Computed values

At the DFT (PBEsol) level, a 4-atom Sb cluster on bare RuAl(110) (lowest flat-lying form) shows a shortest Sb-Sb distance in the cluster of 3.21 angstrom, a closest contact with a surface Ru atom of 2.60 angstrom, a Bader net charge on the supported cluster (positive = electron-deficient) of 0.00 e, a sum of the Hirshfeld spin moments of the cluster atoms of 0.0 μ_B and an E<sub>adh</sub> (vs. isolated cluster at its as-adsorbed geometry, positive if bound) of 12.60 eV.